According to rev-vdW-DF2, Br2 N1 Sc2 (R-3m) has a theoretical density of 4.65 g/cm3, a decomposition energy ΔE_d (compound minus competing phases) of -3 meV per atom and a total DOS at the Fermi energy of 0.34 per eV per atom.

In the lab, ZnAl2Se4 (Fd-3m) shows a density of 4.84 g/cm³ (spinel, high-pressure phase, made at 4.5 GPa and 400 C, X-ray density). At the r2SCAN+rVV10 level, ZnAl2Se4 (Fd-3m) shows a theoretical density of 4.92 g/cm3, a decomposition energy ΔE_d (compound minus competing phases) of 25 meV per atom and an E_coh of 3.81 eV/atom.

According to PBE, Cs1 P2 Tc2 (I4/mmm) has a theoretical density of 5.64 g/cm3, a decomposition energy ΔE_d (compound minus competing phases) of 61 meV per atom, an E_coh of 4.71 eV/atom and a total DOS at the Fermi energy of 0.90 per eV per atom.

At the r2SCAN level, Ge1 Ni1 Pr1 (P4/nmm) shows a theoretical density of 7.43 g/cm3 and a total DOS at the Fermi energy of 0.814 per eV per atom.

At the r2SCAN level, Li2 Mg1 N4 Ti2 (P-4m2) shows a theoretical density of 3.18 g/cm3, a decomposition energy ΔE_d (compound minus competing phases) of 156 meV per atom and an E_coh of 4.94 eV/atom.

When YAsO4 (chernovite (zircon type), I41/amd) is measured, the density is 4.85 g/cm³. At the r2SCAN level, scheelite-type YAsO4 (I41/a) shows a theoretical density of 5.41 g/cm3, a decomposition energy ΔE_d (compound minus competing phases) of 7 meV per atom and an E_coh of 5.67 eV/atom.

Experimentally, Hf1 Pb1 S3 (Pnma) has a density of 6.84 g/cm³ (orthorhombic, X-ray density). At the r2SCAN level, Hf1 Pb1 S3 (Pnma) shows a theoretical density of 6.59 g/cm3, a decomposition energy ΔE_d (compound minus competing phases) of -14 meV per atom and an E_coh of 4.97 eV/atom.

As measured, CdSnO3 (Pnma) has a density of 7.615 g/cm³ (perovskite type, X-ray cell volume). At the r2SCAN level, orthorhombic perovskite CdSnO3 shows a theoretical density of 7.65 g/cm3, a decomposition energy ΔE_d (compound minus competing phases) of 9 meV per atom and an E_coh of 4.21 eV/atom.

At the r2SCAN level, Eu1 F1 Si1 (R-3m) shows a theoretical density of 5.80 g/cm3, a decomposition energy ΔE_d (compound minus competing phases) of 69 meV per atom, an E_coh of 4.84 eV/atom and a total DOS at the Fermi energy of 0.44 per eV per atom.

At the r2SCAN level, Be1 C1 Ni1 Th1 (P4/nmm) shows a theoretical density of 9.11 g/cm3, an E_coh of 5.88 eV/atom and a total DOS at the Fermi energy of 0.237 per eV per atom.

At the r2SCAN+rVV10 level, O4 Se2 Th3 (I4/mmm) shows a theoretical density of 9.64 g/cm3, a decomposition energy ΔE_d (compound minus competing phases) of 4 meV per atom and an E_coh of 7.54 eV/atom.

As measured, F6 Li2 Si1 (hexagonal, P321) has a density of 2.8 g/cm³. According to r2SCAN, F6 Li2 Si1 (P4_2/mnm) has a theoretical density of 3.04 g/cm3, a decomposition energy ΔE_d (compound minus competing phases) of -76 meV per atom and an E_coh of 4.84 eV/atom.

Experimentally, B1 N1 (P63/mmc) has a density of 2.3 g/cm³ (hexagonal, theoretical full density). At the r2SCAN+D4 level, B1 N1 (P6_3/mmc) shows a theoretical density of 2.16 g/cm3 and a decomposition energy ΔE_d (compound minus competing phases) of 12 meV per atom.

Measurements on NiBe (Pm-3m) find a density of 6.25 g/cm³ (B2). At the PBE level, CsCl-type NiBe shows a theoretical density of 6.32 g/cm3, a decomposition energy ΔE_d (compound minus competing phases) of -148 meV per atom, an E_coh of 4.71 eV/atom and a total DOS at the Fermi energy of 0.60 per eV per atom.

At the r2SCAN+rVV10 level, SrAgSb (P4/nmm) shows a theoretical density of 6.33 g/cm3, a decomposition energy ΔE_d (compound minus competing phases) of 60 meV per atom and an E_coh of 3.45 eV/atom.

As measured, V2N (P-31m) has a density of 5.99 g/cm³ (hexagonal, theoretical density). According to r2SCAN, beta-V2N (P-31m) has a theoretical density of 6.21 g/cm3, a decomposition energy ΔE_d (compound minus competing phases) of -119 meV per atom, an E_coh of 5.80 eV/atom and a total DOS at the Fermi energy of 0.51 per eV per atom.

According to r2SCAN+rVV10, As2 K1 Na1 Ru2 (P4mm) has a theoretical density of 5.39 g/cm3, a decomposition energy ΔE_d (compound minus competing phases) of 12 meV per atom, an E_coh of 4.04 eV/atom and a total DOS at the Fermi energy of 0.24 per eV per atom.

According to r2SCAN, pyrochlore Cd2Ta2O7 has a theoretical density of 8.27 g/cm3, a decomposition energy ΔE_d (compound minus competing phases) of -24 meV per atom and an E_coh of 5.95 eV/atom.

At the r2SCAN+rVV10 level, As2 Cl9 Cs3 (P-3m1) shows a theoretical density of 3.49 g/cm3, a decomposition energy ΔE_d (compound minus competing phases) of -53 meV per atom and an E_coh of 3.05 eV/atom.

At the r2SCAN level, Ir1 Li2 Rh1 (P-3m1) shows a theoretical density of 9.73 g/cm3, a decomposition energy ΔE_d (compound minus competing phases) of 37 meV per atom, an E_coh of 4.15 eV/atom and a total DOS at the Fermi energy of 0.52 per eV per atom.

Experiment gives Na2 O5 Si2 (P21/c) a density of 2.6 g/cm³ (monoclinic). At the r2SCAN level, Na2 O5 Si2 (P2_1/c) shows a theoretical density of 2.59 g/cm3, a decomposition energy ΔE_d (compound minus competing phases) of -11 meV per atom and an E_coh of 5.58 eV/atom.

At the PBEsol level, Au1 Ir5 Rh4 (P4mm) shows a theoretical density of 18.46 g/cm3 and a total DOS at the Fermi energy of 1.01 per eV per atom.

At the r2SCAN level, O2 Sr1 Zn1 (Pnma) shows a theoretical density of 5.59 g/cm3, a decomposition energy ΔE_d (compound minus competing phases) of -16 meV per atom and an E_coh of 4.56 eV/atom.

In the lab, Si2 Sr1 (cubic, P4332) shows a density of 3.35 g/cm³. According to PBE, Si2 Sr1 (P-3m1) has a theoretical density of 3.37 g/cm3, an E_coh of 3.94 eV/atom and a total DOS at the Fermi energy of 0.21 per eV per atom.

According to r2SCAN, HoPtIn (P-62m) has a theoretical density of 12.30 g/cm3, a decomposition energy ΔE_d (compound minus competing phases) of -67 meV per atom and a total DOS at the Fermi energy of 0.69 per eV per atom.

At the r2SCAN+rVV10 level, Br3 In1 La3 (Pm-3m) shows a theoretical density of 5.30 g/cm3, an E_coh of 4.37 eV/atom and a total DOS at the Fermi energy of 0.24 per eV per atom.

Experimentally, Cd1 La2 Se4 (Th3P4 type, I-43d) has a density of 6.63 g/cm³. According to r2SCAN+rVV10, Cd1 La2 Se4 (I-42d) has a theoretical density of 6.42 g/cm3, a decomposition energy ΔE_d (compound minus competing phases) of 74 meV per atom and an E_coh of 4.76 eV/atom.

At the r2SCAN+rVV10 level, TlCoS2 (R-3m) shows a theoretical density of 7.41 g/cm3, a decomposition energy ΔE_d (compound minus competing phases) of 69 meV per atom, an E_coh of 3.80 eV/atom and a total DOS at the Fermi energy of 0.39 per eV per atom.

At the r2SCAN level, Ca5Pt2As (I4/mcm) shows a theoretical density of 5.34 g/cm3, a decomposition energy ΔE_d (compound minus competing phases) of 41 meV per atom, an E_coh of 4.06 eV/atom and a total DOS at the Fermi energy of 0.37 per eV per atom.

At the r2SCAN+rVV10 level, Ca1 Ir1 Th1 (Cmcm) shows a theoretical density of 8.75 g/cm3, a decomposition energy ΔE_d (compound minus competing phases) of 76 meV per atom, an E_coh of 6.01 eV/atom and a total DOS at the Fermi energy of 0.75 per eV per atom.

At the r2SCAN level, Co2 Ga1 Sn2 (P-3m1) (spin-restricted) shows a theoretical density of 8.87 g/cm3, an E_coh of 3.73 eV/atom and a total DOS at the Fermi energy of 0.36 per eV per atom.

According to r2SCAN, Y2Ru2Al (I4/mmm) has a theoretical density of 6.70 g/cm3, a decomposition energy ΔE_d (compound minus competing phases) of 164 meV per atom, an E_coh of 5.23 eV/atom and a total DOS at the Fermi energy of 0.70 per eV per atom.